Formula  Symmetry  Case  Functional  Remark  Surface energy [J/m²]
BeSnAs₂(112̄0) slab  R3m, no. 160  7.9 Å thick layer  DFT (LDA)  -  0.80
VCo₂NiSi₂(100) slab  Pmn2₁, no. 31  3.6 Å thick layer  rVV10  doubtful: it includes the strain energy of another functional's geometry  2.30